First-principles data

At the r²SCAN+rVV10 level, a surface Si atom (bonded to 3 Si, and to C of the adsorbate; 1.9 Å below the adsorbate-free surface's top heavy atom) beside reacted CF2 (turned into C2H3F2 (with CH3 from the slab, on Si)) on Si(111) with a full monolayer of CH3 in on-top sites (adsorption density 0.87 nm⁻²) (remark: other products may be lower) shows a shortest Si–Si bond length of 2.35 Å, a longest Si–Si bond of 2.36 Å and a bond length between surface Si and adsorbate C of 1.97 Å.